We ran LAK on r2SCAN geometries on an In atom (neighbours O at 2.12, 2.15, 2.18, 2.21, 2.28 and 2.28 Å; nearest metal Zn at 3.05 Å; 5.17 Å from the defect) at an O vacancy (charge +1; the missing O was bonded to 2 In and 1 Ga; nearest metals In at 1.1 Å, In at 2.4 Å, Ga at 2.9 Å, Ga at 3.3 Å and Zn at 3.7 Å) in amorphous InGaZnO4 quenched at 270 K/ps (remark: a learned potential made the glass; the structure isn't a minimum in HSE06; this form is never the stable one in HSE06) and found that its local s spin magnetization inside the PAW sphere is 0.001 electrons, its spin-up minus spin-down p occupancy of the atom's PAW sphere is 0.001 electrons and its on-site d spin population (PAW sphere) is 0.000 electrons.